DFT results

Q: What does PET-MAD-S 1.6 (machine-learned potential) give for orthorhombic CdHg3BeSe5 [Imm2, No. 44] (remark: without LO-TO splitting)?
A: The highest phonon wavenumber at q = 0 (without LO–TO splitting) is 444 cm⁻¹.

Q: What does r2SCAN+rVV10 give for monoclinic MoIrAu [P2_1/m, No. 11]?
A: The electronic density of states near the Fermi level (within about 0.2 eV) is 0.589 states/eV per atom.

Q: What does HISS give for NbGe2 [I4/mmm] (+1.5% biaxial strain in the (001) plane)?
A: The calculated Eg is 0.00 eV.
In the lab, unstrained NbGe2 (CrSi2 type, P6222) shows a band gap of 0 eV (metallic, no gap).

Q: What does SevenNet-0 (machine-learned potential) give for trigonal Mg3Zn3Se5Te [P3m1, No. 156]?
A: The volume per atom is 26.3 Å³/atom.

Q: What does GGA-PBEsol give for Tl2RhF6 [Fm-3m] (-2% uniaxial strain along [110])?
A: The electronic density of states near the Fermi level (within about 0.2 eV) is 0.764 states/eV per atom, the near-EF spin polarization is -88.83 %, the max. atomic spin moment ms is 0.523 μ_B, the energy difference ΔE with respect to the unstrained lattice is 0.353 meV/atom and the stress along the uniaxial loading direction (positive for tension) is -0.379 GPa.

Task: estimate the HSE result for rhombohedral CdAl4Sb4Se [R3m, No. 160] (-2.4% uniaxial strain along [11-20]).
Answer: volume per atom 28.9 Å³/atom

Q: What does r²SCAN give for rhombohedral NaTbTe2 [R-3m, No. 166]?
A: The net magnetic moment μ is 1.50 μB per atom.

Task: estimate the GGA-PBEsol result for rhombohedral SiGe7N16 [R-3, No. 148].
Answer: formation energy from the elements -0.05 eV/atom

Q: What does PET-OMat-S (machine-learned potential) give for Y2CuAl [P4/mmm]?
A: The formation energy from the elements is -0.33 eV/atom.

Q: What does GGA-PBEsol give for monoclinic Y6Ag4AlGa [C2/m, No. 12] (+2.4% biaxial strain in the (010) plane)?
A: The calculated Eg is 0.00 eV.

Q: What does GGA-PBEsol give for tetragonal Np2Te5 [P4_2/nmc, No. 137] (remark: doubtful: the k-mesh, or the interpolation on it, may be too coarse)?
A: The net magnetic moment μ is 0.92 μB per atom.

Q: What does SevenNet-0 (machine-learned potential) give for rhombohedral CoAuSn6 [R-3, No. 148]?
A: The volume per atom is 24.9 Å³/atom.

Task: estimate the PET-OMat-S (machine-learned potential) result for rhombohedral TiNb3Co7Cu [R3m, No. 160].
Answer: volume per atom 12.7 Å³/atom

Q: What does SevenNet-l3i5 (machine-learned potential) give for tetragonal Hg4SeSTe2 [I-4, No. 82]?
A: The c44 is 16.87 GPa, the Poisson's ratio (Voigt–Reuss–Hill average) is 0.370, the longitudinal wave speed cL in a polycrystal is 2.690 km/s, the polycrystalline transverse sound velocity is 1.221 km/s and the Debye characteristic temperature from elastic data is 128.2 K.

Q: What does GGA-PBEsol give for monoclinic Fe2Pt2PdNi2 [C2/m, No. 12]?
A: The net magnetic moment μ is 1.15 μB per atom.

Q: What does r²SCAN give for orthorhombic ZnSiN2 [Pna21]?
A: The volume per atom is 10.3 Å³/atom.